Calculated properties

compound & space group & system & functional & remark & result \\
\hline
stannite Cu$_2$ZnSiTe$_4$ & - & Ru$_\text{Zn}$ center, site fraction 1/5 & DFT-r2SCAN & - & lattice parameter a 5.981 Å; c-axis lattice parameter 11.84 Å; doped-site bond distance d$_{avg}$, averaged over the 4 nearest neighbours 2.604 Å; volumetric strain based on volume per atom -0.393 % \\
tetragonal Au$_5$Zn$_4$Al intermetallic & P4/mmm & Ni$_\text{Zn}$ center (next to 1 Al, 8 Au and 5 Zn), site fraction 1/16 & DFT-r2SCAN & doubtful: the k-mesh, or the interpolation on it, may be too coarse & lattice parameter a 3.218 Å; c-axis lattice parameter 15.07 Å \\
trigonal rubidium sodium manganese hydride (Rb$_2$NaMnH$_6$) & P$\bar{3}$m1 & - & DFT-HSE06 & - & lattice parameter a 6.041 Å; c-axis lattice parameter 5.609 Å; mass density 2.388 g cm⁻³; nearest-neighbor distance averaged over all atoms 1.982 Å; minimum nearest-neighbour distance 1.681 Å \\
Cu2CdSnSeTe3 & Cm & Hg substituting for Cu, 1 in 8 & DFT-r2SCAN & - & lattice parameter a 8.804 Å; cell length b 8.760 Å; c-axis lattice parameter 7.548 Å; doped-site bond distance d$_{avg}$, averaged over the 4 nearest neighbours 2.802 Å; volumetric strain based on volume per atom 2.904 % \\
cubic Hf$_2$MnIr intermetallic & Fm$\bar{3}$m & - & DFT-PBEsol & - & lattice parameter a 6.362 Å \\
orthorhombic scandium aluminum nitride (Sc$_5$Al$_3$N$_8$) & Pmmm & C$_\text{N}$ center (site 5 of 5), doped with 3.12% carbon & DFT-r2SCAN & - & lattice parameter a 3.046 Å; cell length b 4.400 Å; c-axis lattice parameter 12.28 Å; doped-site bond distance d$_{avg}$, averaged over the 6 nearest neighbours 2.233 Å; volumetric strain based on volume per atom 0.373 % \\
orthorhombic BaZnInGa$_2$ intermetallic & Imm2 & - & DFT-r2SCAN & - & lattice parameter a 4.569 Å; cell length b 4.589 Å; c-axis lattice parameter 11.35 Å; mass density 6.377 g cm⁻³; nearest-neighbor distance averaged over all atoms 2.824 Å; minimum nearest-neighbour distance 2.578 Å \\
CaMg2Rh & Cmcm & - & DFT-r2SCAN & - & lattice parameter a 4.215 Å; cell length b 10.48 Å; c-axis lattice parameter 8.045 Å \\
tetragonal iron oxide (Fe$_3$O$_4$) & I4$_1$/amd & - & DFT-r2SCAN & - & lattice parameter a 5.976 Å; c-axis lattice parameter 8.449 Å \\
orthorhombic hafnium iron boride (HfFe$_5$B$_2$) & Immm & Mn$_\text{Fe}$ center (9-fold site), site fraction 1/15 & DFT-r2SCAN & - & lattice parameter a 3.191 Å; cell length b 6.570 Å; c-axis lattice parameter 8.435 Å; doped-site bond distance d$_{avg}$, averaged over the 9 nearest neighbours 2.366 Å; volumetric strain based on volume per atom 0.094 % \\
tetragonal CoPt$_2$Al intermetallic & I4/mmm & Sn$_\text{Al}$ center, site fraction 1/8 & DFT-PBEsol & - & lattice parameter a 3.883 Å; c-axis lattice parameter 7.273 Å; doped-site bond distance d$_{avg}$, averaged over the 12 nearest neighbours 2.739 Å; volumetric strain based on volume per atom 1.555 % \\
orthorhombic Ge$_3$Si$_{13}$ & Pmm2 & - & DFT-PBEsol & - & lattice parameter a 3.874 Å; cell length b 7.748 Å; c-axis lattice parameter 10.92 Å \\
tetragonal Ti$_3$CuZn$_2$ intermetallic & P4/mmm & - & DFT-r2SCAN & - & lattice parameter a 2.807 Å; c-axis lattice parameter 11.29 Å \\
trigonal titanium vanadium molybdenum nitride (TiVMo$_2$N$_4$) & P3m1 & - & DFT-r2SCAN & - & lattice parameter a 2.834 Å; c-axis lattice parameter 11.01 Å \\
hexagonal BaAlBO$_3$F$_2$ & P$\bar{6}$2c & Hg$_\text{Al}$ center, site fraction 1/6 & DFT-r2SCAN & - & lattice parameter a 4.914 Å; c-axis lattice parameter 9.548 Å; doped-site bond distance d$_{avg}$, averaged over the 5 nearest neighbours 2.204 Å; volumetric strain based on volume per atom 3.021 % \\
CaZrTeO6 & P312 & H substituting for O, 1 in 18 & DFT-HSE06 & - & lattice parameter a 5.413 Å; c-axis lattice parameter 4.972 Å; doped-site bond distance d$_{avg}$, averaged over the 2 nearest neighbours 2.122 Å; volumetric strain based on volume per atom 1.283 % \\
tetragonal TaVAl$_6$ intermetallic & P4/mmm & Hf$_\text{Ta}$ center, site fraction 1/4 & DFT-r2SCAN & - & lattice parameter a 3.802 Å; c-axis lattice parameter 8.411 Å; doped-site bond distance d$_{avg}$, averaged over the 12 nearest neighbours 2.830 Å; volumetric strain based on volume per atom 1.061 % \\
chalcopyrite MgSiAs$_2$ & I$\bar{4}$2d & Cd$_\text{Mg}$ center, site fraction 1/10 & DFT-HSE06 & - & lattice parameter a 5.919 Å; c-axis lattice parameter 10.72 Å; doped-site bond distance d$_{avg}$, averaged over the 4 nearest neighbours 2.658 Å; volumetric strain based on volume per atom 0.209 % \\
monoclinic calcium zirconium tin sulfide (Ca$_2$ZrSnS$_6$) & P2$_1$/c & - & DFT-PBEsol & - & lattice parameter a 6.507 Å; cell length b 6.996 Å; c-axis lattice parameter 11.47 Å; mass density 3.701 g cm⁻³; nearest-neighbor distance averaged over all atoms 2.586 Å; lattice angle β of the conventional cell 124.0 degrees \\
tetragonal Y$_2$AgZn$_3$Ga$_4$ intermetallic & P$\bar{4}$m2 & Cd$_\text{Zn}$ center (4-fold site), site fraction 1/12 & DFT-r2SCAN & - & lattice parameter a 4.136 Å; c-axis lattice parameter 10.82 Å; doped-site bond distance d$_{avg}$, averaged over the 4 nearest neighbours 2.672 Å; volumetric strain based on volume per atom 0.937 % \\
trigonal Hf$_2$Sn$_2$S$_5$Se$_3$ & P3m1 & - & r²SCAN+D3(BJ) & - & lattice parameter a 3.695 Å; c-axis lattice parameter 24.14 Å \\
BeSiP2 & Pmn21 & - & DFT-r2SCAN & - & lattice parameter a 3.627 Å; cell length b 7.230 Å; c-axis lattice parameter 5.104 Å; mass density 2.458 g cm⁻³; nearest-neighbor distance averaged over all atoms 2.178 Å; mean P–neighbor distance (4 nearest neighbors) 2.218 Å \\
rhombohedral niobium vanadium carbide (Nb$_2$V$_2$C$_3$) & R3m & Ta$_\text{Nb}$ center (6-fold site), site fraction 1/8 & DFT-r2SCAN & - & lattice parameter a 3.057 Å; c-axis lattice parameter 28.93 Å; doped-site bond distance d$_{avg}$, averaged over the 6 nearest neighbours 2.211 Å; volumetric strain based on volume per atom -0.081 % \\
AuNb$_{3}$N & R$\bar{3}$m, rhombohedral & Al$_{Au}$ defect, substituted fraction x = 1/7 & DFT-r2SCAN & - & lattice parameter a 5.992 Å; c-axis lattice parameter 7.352 Å; doped-site bond distance d$_{avg}$, averaged over the 12 nearest neighbours 2.973 Å; volumetric strain based on volume per atom -0.105 % \\